Relaxed structures from a DFT study of Si2Cl6 adsorbed on bare AlN(10-10)

They can include metastable forms and reference structures, such as a clean host or a free molecule. Learned potentials proposed many of the starting structures, and made any amorphous part.

A slab (Al48Cl6N48Si2), relaxed in r2SCAN+rVV10 with the first 48 atoms held:
104
Lattice="10.556 0 0 -4.6852 8.7729 0 0 0 30" pbc="T T F"
N 8.3 0.931 5.001
N 0.482 2.393 5
N 3.22 3.856 5
N 5.958 5.318 5
N -1.861 6.78 5
N 0.877 8.242 5
Al 1.306 0.851 5.201
Al 4.044 2.313 5.201
Al 6.782 3.775 5.202
Al -1.037 5.237 5.201
Al 1.701 6.699 5.201
Al 4.439 8.161 5.201
Al 6.656 0.716 5.763
N 3.024 0.928 5.84
Al -1.162 2.178 5.763
N 5.762 2.39 5.841
Al 1.576 3.64 5.763
N -2.057 3.853 5.841
Al 4.313 5.102 5.763
N 0.681 5.315 5.84
Al -3.505 6.564 5.763
N 3.419 6.777 5.84
Al -0.767 8.026 5.763
N -4.399 8.239 5.84
N 6.92 0.221 7.64
N -0.898 1.683 7.64
N 1.84 3.146 7.64
N 4.577 4.608 7.64
N -3.241 6.07 7.64
N -0.503 7.532 7.64
Al -0.009 0.019 7.68
Al 2.728 1.482 7.68
Al 5.466 2.944 7.681
Al -2.352 4.406 7.681
Al 0.386 5.868 7.68
Al 3.123 7.33 7.68
Al 5.277 0.003 8.512
N 1.644 0.218 8.535
Al 8.015 1.465 8.512
N 4.381 1.681 8.535
Al 0.197 2.927 8.512
N 7.119 3.143 8.536
Al 2.934 4.389 8.512
N -0.699 4.605 8.535
Al 5.673 5.851 8.512
N 2.038 6.067 8.535
Al -2.146 7.314 8.512
N 4.777 7.529 8.535
Al 1.377 0.745 10.332
N 8.285 0.948 10.303
Al 4.112 2.207 10.349
N 0.485 2.423 10.299
Al 6.828 3.674 10.333
N 3.209 3.877 10.333
Al -0.975 5.135 10.328
N 5.937 5.335 10.335
N -1.875 6.793 10.322
Al 4.492 8.035 10.333
N 0.868 8.266 10.342
Al 1.754 6.576 10.353
Al -1.165 2.204 11.127
Al 6.661 0.751 11.209
N 3.018 0.964 11.204
Al 1.564 3.659 11.228
N -2.068 3.879 11.228
Al 4.279 5.129 11.24
N 0.638 5.317 11.243
Al 7.028 6.595 11.194
N 3.393 6.8 11.206
Al -0.798 8.062 11.192
N -4.405 8.253 11.165
N 5.78 2.431 11.25
N -0.89 1.694 12.869
N 1.826 3.149 13.035
Al -2.329 4.38 12.991
N -0.52 7.468 13.01
Al -4.681 8.766 12.984
N 6.966 0.228 13.055
Al 2.753 1.48 13.077
Al 5.419 2.899 13.079
N 4.582 4.587 13.066
Al 0.457 5.844 13.07
N -3.219 6.03 13.057
Al 3.134 7.279 13.071
Al 5.238 0.052 13.657
N 1.609 0.262 13.787
Al 8.152 1.4 13.837
N 4.423 1.597 13.815
Al 5.582 5.99 13.77
Al -2.231 7.474 13.762
N 4.774 7.571 13.787
Al 0.23 2.765 13.854
N 2.039 6.068 13.852
N 7.171 3.095 14.011
Al 2.868 4.455 13.969
N -0.677 4.511 14.053
Si 7.239 3.663 15.634
Cl 9.606 1.714 15.732
Si -1.227 4.756 15.667
Cl 2.908 3.639 15.978
Cl 5.867 5.274 16
Cl -1.669 6.865 15.965
Cl 6.625 2.329 17.037
Cl -0.027 4.511 17.27

A slab (Al48Cl6N48Si2), relaxed in r2SCAN+rVV10 with the first 48 atoms held:
104
Lattice="10.556 0 0 -4.6852 8.7729 0 0 0 30" pbc="T T F"
N 8.3 0.931 5.001
N 0.482 2.393 5
N 3.22 3.856 5
N 5.958 5.318 5
N -1.861 6.78 5
N 0.877 8.242 5
Al 1.306 0.851 5.201
Al 4.044 2.313 5.201
Al 6.782 3.775 5.202
Al -1.037 5.237 5.201
Al 1.701 6.699 5.201
Al 4.439 8.161 5.201
Al 6.656 0.716 5.763
N 3.024 0.928 5.84
Al -1.162 2.178 5.763
N 5.762 2.39 5.841
Al 1.576 3.64 5.763
N -2.057 3.853 5.841
Al 4.313 5.102 5.763
N 0.681 5.315 5.84
Al -3.505 6.564 5.763
N 3.419 6.777 5.84
Al -0.767 8.026 5.763
N -4.399 8.239 5.84
N 6.92 0.221 7.64
N -0.898 1.683 7.64
N 1.84 3.146 7.64
N 4.577 4.608 7.64
N -3.241 6.07 7.64
N -0.503 7.532 7.64
Al -0.009 0.019 7.68
Al 2.728 1.482 7.68
Al 5.466 2.944 7.681
Al -2.352 4.406 7.681
Al 0.386 5.868 7.68
Al 3.123 7.33 7.68
Al 5.277 0.003 8.512
N 1.644 0.218 8.535
Al 8.015 1.465 8.512
N 4.381 1.681 8.535
Al 0.197 2.927 8.512
N 7.119 3.143 8.536
Al 2.934 4.389 8.512
N -0.699 4.605 8.535
Al 5.673 5.851 8.512
N 2.038 6.067 8.535
Al -2.146 7.314 8.512
N 4.777 7.529 8.535
Al 1.368 0.737 10.344
N 8.296 0.95 10.327
Al 4.102 2.192 10.349
N 0.471 2.411 10.32
Al 6.844 3.659 10.344
N 3.207 3.87 10.32
Al -0.974 5.12 10.344
N 5.95 5.339 10.322
Al 1.761 6.585 10.343
N -1.868 6.797 10.318
Al 4.506 8.046 10.349
N 0.864 8.262 10.325
Al 6.641 0.75 11.173
N 3.004 0.947 11.227
Al -1.173 2.213 11.188
N 5.75 2.412 11.215
Al 1.551 3.673 11.179
N -2.069 3.873 11.213
Al 4.293 5.136 11.165
N 0.669 5.342 11.214
Al -3.515 6.603 11.18
N 3.405 6.801 11.214
Al -0.792 8.056 11.185
N -4.405 8.269 11.227
N 6.937 0.2 13.02
N -0.877 1.664 13.035
N 1.844 3.122 13.004
N 4.587 4.579 13.001
N -3.222 6.056 13.003
N -0.501 7.515 13.018
Al 2.736 1.447 13.098
Al 5.482 2.91 13.086
Al -2.329 4.377 13.078
Al 0.397 5.837 13.085
Al 3.142 7.293 13.089
Al -4.667 8.759 13.1
Al 5.211 0.124 13.639
Al 2.869 4.503 13.633
Al 5.617 5.956 13.625
Al 7.955 1.591 13.653
Al 0.144 3.042 13.719
Al -2.2 7.408 13.738
N -0.695 4.595 13.85
N 4.793 7.495 13.839
N 1.651 0.206 13.931
N 4.387 1.668 13.852
N 7.126 3.135 13.857
N 2.046 6.046 13.86
Cl -1.941 6.595 16.055
Cl 0.897 2.766 16.173
Cl 9.519 0.074 16.687
Cl 4.259 0.624 17.051
Si 0.704 0.956 17.178
Si -2.114 8.303 17.254
Cl 0.604 1.609 19.117
Cl -2.171 7.451 19.108

A slab (Al48Cl6N48Si2), relaxed in r2SCAN+rVV10 with the first 48 atoms held:
104
Lattice="10.556 0 0 -4.6852 8.7729 0 0 0 30" pbc="T T F"
N 8.3 0.931 5.001
N 0.482 2.393 5
N 3.22 3.856 5
N 5.958 5.318 5
N -1.861 6.78 5
N 0.877 8.242 5
Al 1.306 0.851 5.201
Al 4.044 2.313 5.201
Al 6.782 3.775 5.202
Al -1.037 5.237 5.201
Al 1.701 6.699 5.201
Al 4.439 8.161 5.201
Al 6.656 0.716 5.763
N 3.024 0.928 5.84
Al -1.162 2.178 5.763
N 5.762 2.39 5.841
Al 1.576 3.64 5.763
N -2.057 3.853 5.841
Al 4.313 5.102 5.763
N 0.681 5.315 5.84
Al -3.505 6.564 5.763
N 3.419 6.777 5.84
Al -0.767 8.026 5.763
N -4.399 8.239 5.84
N 6.92 0.221 7.64
N -0.898 1.683 7.64
N 1.84 3.146 7.64
N 4.577 4.608 7.64
N -3.241 6.07 7.64
N -0.503 7.532 7.64
Al -0.009 0.019 7.68
Al 2.728 1.482 7.68
Al 5.466 2.944 7.681
Al -2.352 4.406 7.681
Al 0.386 5.868 7.68
Al 3.123 7.33 7.68
Al 5.277 0.003 8.512
N 1.644 0.218 8.535
Al 8.015 1.465 8.512
N 4.381 1.681 8.535
Al 0.197 2.927 8.512
N 7.119 3.143 8.536
Al 2.934 4.389 8.512
N -0.699 4.605 8.535
Al 5.673 5.851 8.512
N 2.038 6.067 8.535
Al -2.146 7.314 8.512
N 4.777 7.529 8.535
Al 1.369 0.732 10.345
N 8.29 0.948 10.321
Al 4.105 2.197 10.345
N 0.474 2.411 10.321
Al 6.842 3.661 10.346
N 3.213 3.876 10.323
Al -0.976 5.123 10.345
N 5.95 5.337 10.324
Al 1.763 6.584 10.345
N -1.873 6.797 10.324
Al 4.502 8.043 10.345
N 0.863 8.259 10.323
Al 6.635 0.749 11.171
N 3.013 0.952 11.218
Al -1.182 2.214 11.169
N 5.748 2.414 11.218
Al 1.559 3.676 11.171
N -2.07 3.878 11.217
Al 4.301 5.139 11.182
N 0.668 5.339 11.218
Al -3.523 6.597 11.193
N 3.405 6.8 11.218
Al -0.791 8.057 11.182
N -4.411 8.261 11.212
N 6.929 0.195 13.008
N -0.885 1.659 13.002
N 1.856 3.124 13.008
N 4.594 4.59 13.022
N -3.231 6.052 13.03
N -0.498 7.508 13.022
Al 2.742 1.445 13.092
Al 5.484 2.911 13.092
Al -2.336 4.375 13.093
Al 0.402 5.835 13.092
Al 3.146 7.298 13.092
Al -4.676 8.756 13.08
Al 5.212 0.122 13.642
Al 7.956 1.575 13.638
Al 0.138 3.037 13.638
Al 2.872 4.51 13.642
Al 5.612 5.967 13.707
Al -2.208 7.428 13.707
N 1.644 0.209 13.858
N 4.389 1.665 13.866
N 7.133 3.115 13.857
N -0.684 4.578 13.857
N 2.047 6.052 13.865
N 4.784 7.524 13.858
Cl 5.917 5.164 16.21
Cl -1.711 6.715 16.206
Si -3.528 6.609 17.182
Cl -4.466 8.382 17.236
Cl 8.364 3.949 19.099
Si -3.077 5.763 19.303
Cl 5.732 5.58 20.323
Cl -1.832 7.044 20.27

A slab (Al48Cl6N48Si2), relaxed in r2SCAN+rVV10 with the first 48 atoms held:
104
Lattice="10.556 0 0 -4.6852 8.7729 0 0 0 30" pbc="T T F"
N 8.3 0.931 5.001
N 0.482 2.393 5
N 3.22 3.856 5
N 5.958 5.318 5
N -1.861 6.78 5
N 0.877 8.242 5
Al 1.306 0.851 5.201
Al 4.044 2.313 5.201
Al 6.782 3.775 5.202
Al -1.037 5.237 5.201
Al 1.701 6.699 5.201
Al 4.439 8.161 5.201
Al 6.656 0.716 5.763
N 3.024 0.928 5.84
Al -1.162 2.178 5.763
N 5.762 2.39 5.841
Al 1.576 3.64 5.763
N -2.057 3.853 5.841
Al 4.313 5.102 5.763
N 0.681 5.315 5.84
Al -3.505 6.564 5.763
N 3.419 6.777 5.84
Al -0.767 8.026 5.763
N -4.399 8.239 5.84
N 6.92 0.221 7.64
N -0.898 1.683 7.64
N 1.84 3.146 7.64
N 4.577 4.608 7.64
N -3.241 6.07 7.64
N -0.503 7.532 7.64
Al -0.009 0.019 7.68
Al 2.728 1.482 7.68
Al 5.466 2.944 7.681
Al -2.352 4.406 7.681
Al 0.386 5.868 7.68
Al 3.123 7.33 7.68
Al 5.277 0.003 8.512
N 1.644 0.218 8.535
Al 8.015 1.465 8.512
N 4.381 1.681 8.535
Al 0.197 2.927 8.512
N 7.119 3.143 8.536
Al 2.934 4.389 8.512
N -0.699 4.605 8.535
Al 5.673 5.851 8.512
N 2.038 6.067 8.535
Al -2.146 7.314 8.512
N 4.777 7.529 8.535
Al 1.364 0.756 10.332
N 8.297 0.951 10.322
Al 4.094 2.197 10.349
N 0.48 2.42 10.336
Al 6.83 3.658 10.332
N 3.208 3.876 10.333
Al -0.961 5.123 10.333
N 5.932 5.332 10.299
N -1.866 6.802 10.303
Al 4.489 8.053 10.328
N 0.862 8.263 10.342
Al 1.774 6.587 10.353
Al 7.031 6.582 11.127
Al 6.643 0.761 11.191
Al -1.174 2.214 11.194
N 5.736 2.414 11.205
Al 1.573 3.684 11.24
N -2.065 3.865 11.165
Al 4.305 5.122 11.227
N 0.677 5.348 11.206
N 3.441 6.814 11.242
Al -0.8 8.042 11.209
N -4.414 8.264 11.227
N 2.98 0.936 11.25
N 7.302 6.069 12.869
N 6.983 0.2 13.009
Al -2.338 4.38 12.984
N 4.582 4.621 13.034
Al 5.87 8.759 12.991
Al 2.792 1.496 13.079
N -0.877 1.643 13.057
Al 5.454 2.922 13.077
N 1.855 3.131 13.067
Al 0.423 5.831 13.07
Al 3.104 7.258 13.069
N -0.533 7.497 13.055
Al 5.259 0.063 13.657
N 4.428 1.599 13.815
Al 7.929 1.625 13.76
Al 0.132 3.08 13.769
N 7.102 3.196 13.786
N -0.732 4.63 13.786
Al -2.167 7.164 13.837
Al 5.79 5.733 13.854
N 2.038 6.067 13.852
N 1.655 0.15 14.011
Al 2.918 4.481 13.968
N 4.842 7.459 14.053
Si 1.142 0.409 15.633
Cl -3.233 6.135 15.732
Si 4.942 8.055 15.666
Cl 8.118 0.818 15.963
Cl 0.57 2.447 16.001
Cl 3.581 3.995 15.977
Cl 2.584 0.178 17.044
Cl 4.48 6.921 17.27
